Simulation summary

crystal & case & method & remark & result \\
\hline
(0001) surface of β-Si₃N₄ covered with NH₂ (6.0 nm⁻²) and NH (6.0 nm⁻²) & reaction Ga-N-H* + BCl3 → Ga-N-BCl2* + HCl (next cycle's ligand exchange; following N-H* + GaMe3 → N-GaMe2* + CH4 and then N-GaMe2* + NH3 → N-GaMe(NH2)* + CH4 and then N-GaMe(NH2)* + NH3 → N-Ga(NH2)2* + CH4; the grafted Ga is bonded to one N and one NH2 of the surface), computational cell spanning 1.50 nm^2 & rev-vdW-DF2//r2SCAN+rVV10 & r2SCAN+rVV10 missed its lab check on barriers & activation energy from the adsorbed state 0.87 eV; barrier height measured from the separated reactants -1.23 eV; activation barrier for the reverse reaction, starting from the adsorbed products 0.03 eV; overall barrier for reaction and desorption, taken as the largest uphill energy difference from any earlier to any later state 1.43 eV \\
hydroxylated (101) face of α-cristobalite (SiO₂) bearing 4.9 Q³ silanols per nm² & etch step (*O)SiF3 + ClF3(g) → *OClF2 + SiF4(g) (ClF3 breaking the last Si-O back bond; once the site has reacted with 2 HF), lateral cell size: 1.63 nm² & HSE06-D3(BJ)//r2SCAN+rVV10 with a ωB97M-V cluster correction & r2SCAN+rVV10 missed its lab check on barriers; a higher saddle may lie on the way; a lower path may exist; the saddle covers only a later part of the step & activation energy from the adsorbed state 0.89 eV; energy of the transition state with respect to the infinitely separated reactants 0.52 eV; overall reaction barrier, taken as the greatest climb from any state to a later one on the energy profile including desorption 0.89 eV \\
otherwise H-terminated 4H-SiC(0001̄) & reaction SiF4(g) → SiF3* + F* (dissociative adsorption) at two neighbouring top atoms (bare C and bare C), 0.98 nm² simulation cell & RPBE//r2SCAN+rVV10 & r2SCAN+rVV10 missed its lab check on barriers; a barrierless path may exist; a lower path may exist; its electronic state is in doubt & activation energy from the adsorbed state 0.66 eV; E_TS − E(separated reactants) 0.82 eV; E_a,rev 1.96 eV; overall kinetic barrier (largest cumulative energy climb between any state and a later one) 0.82 eV \\
hydroxylated α-Al2O3(0001), with 15.3 bridging OH per nm² & reaction CoCp(CO)2 → Co(C5H5)(CO)* + CO (neutral ligand's displacement), 1.37 nm² cell & rev-vdW-DF2//r2SCAN+rVV10 & not checked against measurements; a spin crossing wasn't calculated; a structure isn't fully relaxed; its electronic state is in doubt & activation energy from the adsorbed state 1.90 eV; E_TS − E(separated reactants) 1.20 eV; E_a,rev (from adsorbed products) 0.23 eV \\